* AlNbO₄ in No. 18: DSH calculated E_g^dir 4.859 eV